| Formula | Space group | System | Method | Remark | Mean distance from the Ga site to its 5 nearest neighbours [Å] |
|---|---|---|---|---|---|
| AuGa₂ | C2/c | in the unit cell of AuSn₂ | DFT-PBEsol | doubtful | 2.778 |